When Cu4La5As4O4Cl2 in I4/mmm (DFT-r2SCAN optimised crystal structure) is calculated with r²SCAN + spin-orbit coupling + Boltzmann transport with a constant mean free path (remark: not checked against measurements), the transverse orbital magnetoresistance Δρ/ρ (averaged over three axes, with field times mean free path at 100 T nm) is 3.9 %, the transverse orbital magnetoresistance Δρ/ρ (averaged over three axes, with field times mean free path at 1000 T nm) is 150 %, the longitudinal orbital magnetoresistance Δρ/ρ (averaged over three axes, with field times mean free path at 100 T nm) is 2.7 % and the longitudinal orbital magnetoresistance Δρ/ρ (averaged over three axes, with field times mean free path at 1000 T nm) is 20 %.